Calculated properties

Formula  Space group  System  Functional  Remark  Result
bare Ta(110) surface  -  surface Ta atom (bonded to 10 Ta, and to N of the adsorbate; 0.3 Å above the adsorbate-free surface's top heavy atom; one of 4 alike) beside the adsorbed product of the step Ti(NMe2)4 → Ti(NMe2)3* + NMe2*, surface coverage 0.81 nm⁻²  RPBE ΔSCF on r²SCAN+rVV10 geometries  its lab check passed, but had no case like this; the product may have lower forms  core-level Ta 4f7/2 binding energy (from the Fermi level, calibrated to one measured line) 22.12 eV; core-level Ta 4f7/2 binding-energy shift (relative to the substrate's own line) 0.55 eV
activated complex in the gas-phase protolytic reaction RhCl3 + (CH3)3CNH2 → Rh((CH3)3CNH)Cl2 + HCl  -  on the singlet surface  ωB97X-D3(BJ)  -  H-Cl distance (forming bond) 1.31 Å; H-Cl Mayer bond order (forming bond) 0.88
indium phosphide (InP)  No. 216  undissociated screw dislocation, Burgers vector 1/2⟨110⟩, line along ⟨110⟩, core structure: shuffle set, in the middle of a six-membered ring, dipole array with cores 20 Å apart  DFT-r2SCAN  the same calculation in HSE06 missed its lab check  highest filled level above the bulk valence band (with a bulk gap of 1.03 eV) 0.16 eV; lowest empty level above the bulk valence band (with a bulk gap of 1.03 eV) 0.83 eV
the gas-phase silylation CuI + Si2Cl6 → Cu(SiCl3) + SiCl3I  -  -  transition-state theory with Eckart tunneling on PW6B95-D3(BJ)//ωB97X-D3(BJ)  not checked against measurements  log10 of the rate constant in cm³ molecule⁻¹ s⁻¹ (100 °C, high-pressure limit) -16.0; log10 of the rate constant in cm³ molecule⁻¹ s⁻¹ (200 °C, high-pressure limit) -15.7; log10 of the rate constant in cm³ molecule⁻¹ s⁻¹ (300 °C, high-pressure limit) -15.5; log10 of the rate constant in cm³ molecule⁻¹ s⁻¹ (400 °C, high-pressure limit) -15.3
nonpolar o-phase (Pbcn) ZrO2 (101) film with 5 layers of metal ions and vacuum on both sides  -  indices based on a 5.0 × 5.6 × 5.2 Å unit cell, bare surfaces  r²SCAN+rVV10  the same calculation in HSE06 missed its lab check; the Pbcn crystal isn't quite a minimum; it may have no barrier to the lower form; only metastable; the k-mesh can miss a band edge  ionisation energy (from the bulk band edge, face with the higher vacuum level) 6.55 eV; ionisation energy (from the bulk band edge, face with the lower vacuum level) 6.18 eV
a Si vacancy near the interface of SiO2 on relaxed Si0.75Ge0.25(001)  -  1.2 Å into the Si0.75Ge0.25 from interface 1, at a site bonded to 1 Ge + 1 O + 2 Si  DFT-HSE06  one site in one model; includes a wider rearrangement of the stack; its rebonding leaves an atom further out short of a bond; not converged with the cell's size; this method missed its lab check  transition level above valence band of Si0.75Ge0.25 (0/-1) 0.88 eV; transition level below conduction band of Si0.75Ge0.25 (0/-1) 0.12 eV; transition level above valence band of amorphous SiO2 (0/-1) 5.04 eV; transition level below conduction band of amorphous SiO2 (0/-1) 2.43 eV; transition level above valence band of Si0.75Ge0.25 (-1/-2) 0.98 eV; transition level below conduction band of Si0.75Ge0.25 (-1/-2) 0.03 eV
indium zinc oxide (amorphous, 2 In per 1 Zn)  -  O atom (neighbours Zn at 1.98 Å (which has 4 O), In at 2.11 Å (5 O), In at 2.16 Å (5 O), In at 2.22 Å (5 O)), pristine structure from quench run 4, 1 eV line broadening, absolute energy scale set by the measured peak of ZnO  r²SCAN with a full core hole  such values missed their lab check; a learned potential made the glass  onset of the O K-edge absorption (where the cross-section reaches 0.25 Mb) 532.02 eV; centroid of the O K-edge absorption (over 528 to 548 eV) 538.23 eV; peak energy of the O K-edge absorption (1st of 2 peaks) 533.5 eV; peak energy of the O K-edge absorption (2nd of 2 peaks) 538.4 eV
fluorinated wurtzite ZnO(0001), with 5.6 bridging F per nm²  -  recoil ejection of F from the surface, F bonded to 3 Zn atoms of the slab and 0.01 Å lower than the highest atom, initial velocity along the outward normal, 1.08 nm² supercell, T = 0 K  r²SCAN molecular dynamics  not checked against measurements  outward kinetic energy left to the F once it has escaped (estimated after a recoil of 7.889 eV) 2.47 eV
hexagonal MoSi2(10-11) surface (Si-terminated) containing one In-on-Mo point defect at a depth of 2.4 Å  -  -  rev-vdW-DF2  metastable, as a structure with a displaced host atom lies over 1 eV lower  height of In above the clean surface's top atoms -2.23 Å; displacement of In from the lattice site 0.18 Å; distance from In to the nearest Si 2.68 Å; distance from In to the nearest Mo 3.08 Å; Bader charge of In 0.37 e; largest displacement of a host atom 0.53 Å
SiCl2* dissociation to SiCl* + Cl* on the CoSi2(110) surface exposing both Co and Si  -  -  optB88-vdW//rev-vdW-DF2  the same calculation in rev-vdW-DF2 missed its lab check  activation barrier from the adsorbed reactant 0.47 eV; energy of the transition state relative to the gas-phase reactant -1.68 eV
silicon-I  -  gallium–gold complex (GaSi–AuSi), charge 0, spin 1, about C3v symmetry, nucleus: Au with 3 Si at 2.42 Å and 1 Ga at 2.66 Å, part of the defect and with the most spin  r²SCAN on HSE06 geometries  the ground state is unsure  net spin on the atom (in its Voronoi cell) 0.314 electrons
TS1 for Zr-O cleavage of Zr(OH)2F-OZr(OH)3 (ZrO2 cluster model) by aqueous F⁻  -  3 further explicit waters, etchant at 1 mol/L, a path on which the metal first binds the new group; at this point: Zr-F forms  B3LYP-D4/C-PCM  -  Zr-O distance (bond to the leaving group) 2.175 Å; magnitude of the imaginary frequency 72 cm-1; Zr-F distance (forming bond) 3.382 Å; angle between the forming bond and the bond to the leaving group 91 degrees
quartz (silica)  No. 154  silicon-site technetium (TcSi), M_tot = 2 μ_B at q = +1, M_tot = 1 μ_B at q = 0  DFT-r2SCAN  the spin is unsure  mass-weighted displacement ΔQ between the charge states (+1/0) 3.11 amu^½ Å; largest displacement of an atom between the charge states (+1/0) 0.37 Å
interfacial P in the Mo(110)/N-TaN(0001) coincidence interface (N-terminated TaN, WC structure type)  -  1 solute per 1.05 nm², 15:14 surface unit cell match, twist angle 0.4°, TaN strain 1.4% and -0.7%  RPBE  the same calculation in r2SCAN missed its lab check; an idealized interface, with no sites tried inside the TaN; the fracture surfaces are metastable  Rice-Wang change in the work of separation per solute atom (negative if embrittling) (solute on the Mo fracture surface) -1.82 eV
structurally amorphous Co35Mo65  -  quenched from the melt, spins initialised parallel, no thermal vibrations, 1/ρ = 1/ρ↑ + 1/ρ↓  LDA + Kubo-Greenwood on PBEsol geometries  the same calculation in PBEsol missed its lab check on glasses; spin mixing could raise it; a learned potential made the glass  residual resistivity 102 μΩ cm
alpha-Al2O3  R-3c  Si on Al's site next to Zn on Al's site, charge -1, spin 1/2, about C1 symmetry, nucleus: Si with 3 O at 1.68 to 1.74 Å, part of the defect and with the most spin  DFT-HSE06  this charge is never the stable one  net spin on the atom (in its Voronoi cell) 0.509 electrons; net s spin on the atom (in its PAW sphere) 0.256 electrons; net p spin on the atom (in its PAW sphere) 0.136 electrons; net d spin on the atom (in its PAW sphere) 0.007 electrons
clean Al(111) surface after addition of 10.9 H/nm²  -  recoil ejection of AlH from the surface, collective outward-normal kick to AlH, 3 Al-Al and 3 Al-H surface bonds, Al 1.58 Å below the highest atom, 0.83 nm² cell, 0 K  RPBE on r²SCAN geometries  the same calculation in r2SCAN missed its lab check on differences between elements' cohesive energies  frozen-atom removal energy (to take neutral AlH far away with every atom frozen) 4.02 eV
reaction Ru(dmbd)(CO)3* → Ru(dmbd)(CO)2* + CO* on Al-terminated RuAl(100) precovered with 1.9 CH3CH(CH2)CH3 per nm²  -  1.61 nm² cell, dmbd: 2,3-dimethylbutadiene  harmonic transition-state theory on optB88-vdW//rev-vdW-DF2  the same calculation in rev-vdW-DF2 missed its lab check on clean surfaces' barriers; the saddle has no imaginary mode on a rigid slab; any barrier to entering the layer is left out; may be too fast, as any rise to the separated fragments isn't counted  log10 of the reaction probability per collision from the gas (300 °C, if the layer doesn't block it) 0.0
hafnium oxide (HfO2)  No. 29  scandium–fluorine complex (ScHf–FO), charge +1, spin 1/2, on the O site with 3 Hf at a mean 2.10 Å, about C1 symmetry, nucleus: Hf with 7 O at 2.09 to 2.21 Å, 2.14 Å from the atom with the most spin  PBEsol on HSE06 geometries  a lower, rearranged state exists; the electron may be partly the host's own  net spin on the atom (in its Voronoi cell) -0.010 electrons
gaseous PH2(SiMe3)  -  name: (trimethylsilyl)phosphine  binary-encounter-Bethe (BEB) theory on G0W0 levels//ωB97X-D3(BJ)  not checked against measurements  electron energy at the peak of the ionization cross section 64 eV
gaseous CHFI2  -  name: fluorodiiodomethane  binary-encounter-Bethe (BEB) theory on G0W0 levels//ωB97X-D3(BJ)  not checked against measurements  total electron-impact ionization cross section at 70 eV 13.6 Å²; total electron-impact ionization cross section at 100 eV 12.8 Å²; total electron-impact ionization cross section at 200 eV 9.79 Å²; total electron-impact ionization cross section at 500 eV 5.61 Å²; total electron-impact ionization cross section at 1000 eV 3.37 Å²
clean Ge(100)-p(2×2) surface with asymmetric dimers  -  C atom (bonded to 3 H and N; one of 3 alike) of intact adsorbed NMe3, surface coverage 0.78 nm⁻²  HSE06 ΔSCF on r²SCAN+rVV10 geometries  not checked against measurements  core-level C 1s binding-energy shift (relative to C bonded to 3 H and N in gaseous NMe3) -0.34 eV
Y-for-Ti substitution in amorphous TiB2  -  avg. over sites  PBEsol on r²SCAN geometries  not checked against measurements; a learned potential made the glass; some hops end in hardly any well; sites were chosen for an easy hop of the host's atom  barrier to hop into a neighbouring Ti vacancy 1.05 eV
ZB gallium arsenide  -  vacancy–oxygen complex (VAs–OAs), total magnetization (μB): 1 for q = -1, 0 for q = -2, metastable minimum for q = -1  HISS + one-dimensional multiphonon theory with HSE06 coupling  one charge is never the lowest (negative U); the same atoms are lower as another defect; one vibration describes it poorly; such values missed their lab check badly, and real capture can be far faster  direct multiphonon capture cross-section at 300 K (electron capture at charge -1) 1.3e-16 cm²